Calculated properties

## BAs (P63/mmc), sheet, 2 layers
DFT-HSE06 results
remark: doubtful: the k-points may have missed a band edge, or a crossing of bands
ionization potential: 5.3 eV

## ZrReSi (P31m)
DFT-r2SCAN results
lattice constant a: 6.972 Å
lattice constant c: 3.423 Å

## aphthitalite (K1.5Na0.5SO4)
DFT-PBEsol results
mean electronic relative permittivity: 2.371
long-wavelength refractive index (mean over directions): 1.540
birefringence (extraordinary less ordinary index): 0.014
measured: refractive index = 1.498 (aphthitalite, at 589 nm, along c), size of the birefringence = 0.006 (glaserite)

## TiP-type HfP (P63/mmc), (11-20) surface, 7.3 Å film
DFT-PBEsol results
surface energy: 1.9 J/m²

## cesium hexachloropalladate(IV) (Fm-3m, No. 225)
DFT-PBEsol results
volume: 29 Å³ per atom

## ordered Hf0.5Ti0.5S2, neutral Hf_Ti defect in a sheet, calculated in a cell of 36 atoms
DFT-PBE results
height between the outermost atoms: 2.975 Å
mean outward shift of the defect site's first shell of neighbours: 0.087 Å
largest shift of a host atom: 0.090 Å

## ZrTi3Si3Ge (Pm)
DFT-PBE results
density of states within about 0.4 eV of the Fermi level: 0.387 states/eV per atom

## B2AsSb (R3m, No. 160)
WC results
computed band gap: 0.6 eV

## Y4AgHg2In (R-3m, No. 166), (11-20) surface plane, 10.3 Å slab
DFT-r2SCAN results
density of states within about 0.2 eV of the Fermi level: 0.917 states/eV per atom

## LuYAl2O6 (Imm2, No. 44), neutral Lu_Al defect, calculated in a cell of 40 atoms
DFT-PBE results
mean outward shift of the defect site's first shell of neighbours: 0.176 Å
largest shift of a host atom: 0.228 Å

## Ni2CuAl3 (Cmmm, No. 65)
MACE-MPA-0 (machine-learned potential) results
lowest optical phonon at the zone centre (negative if imaginary): 58.89 cm⁻¹

## ordered Ta0.5Nb0.5N (Imm2, No. 44), neutral V_N defect, calculated in a cell of 32 atoms
DFT (LDA) results
remark: doubtful
density of states within about 0.4 eV of the Fermi level: 0.207 states/eV per atom

## TiVGeSi3 (C2, No. 5), (100) surface plane, 6.2 Å slab
DFT-PBE results
work function: 4.3 eV

## PtNiGe2 (P2_1/m, No. 11), (010) surface plane, 3.6 Å slab
DFT-r2SCAN results
remark: doubtful: it includes the strain energy of another functional's geometry
surface energy: 1.0 J/m²

## potassium tantalate (Pm-3m, No. 221)
DFT-r2SCAN results
lattice constant a: 3.990 Å
measured: a = 3.989 Å (perovskite, cubic, 298 K)

## zinc-blende ZnS (F-43m), Sb substituting for S, 1 in 16
DFT-PBE results
remark: doubtful: it includes the strain energy of another functional's geometry
substitution energy: 3.5 eV

## NbW4 (I4/mmm, No. 139)
PET-OMAD-S (machine-learned potential) results
formation energy: 0.0 eV per atom

## β-silicon nitride, (0001) surface plane, 5.9 Å slab
SevenNet-l3i5+D3(BJ) (machine-learned potential) results
surface energy: 3.0 J/m²
measured: Si3N4 (phase not stated): mean surface energy = 1.8 J/m² (clean powder surface)

## LaMn2Si2 (I4/mmm, No. 139), (101) surface plane, 3.8 Å slab
DFT-PBE results
surface energy: 1.7 J/m²

## 2H-SiC (P63mc), Al substituting for Si, under -0.5% of biaxial strain in the (0001) plane, 5.56% Al
DFT-PBE results
remark: doubtful
net spin moment of the cell: 0.338 μB
largest spin moment on one atom: 0.027 μB

## HfWCN (P3m1, No. 156), F_C defect, 1 in every 9 substituted
r²SCAN+SOC results
remark: doubtful: it includes the strain energy of another functional's geometry
substitution energy: -0.9 eV

## Al3PAs2 (I-4m2, No. 119), (100) surface plane, 5.9 Å slab
DFT-PBEsol results
ionization potential: 5.4 eV

## Ti4Al2CN (P-3m1, No. 164), (10-10) surface plane, 13.0 Å slab
DFT-PBEsol results
work function: 3.8 eV

## Ir3Pt (Pmmn, No. 59), (010) surface plane, 7.7 Å slab
DFT-PBEsol results
mean distance to the nearest neighbour: 2.650 Å
distance between the film's outermost nuclei: 5.759 Å
shortest distance between two atoms: 2.625 Å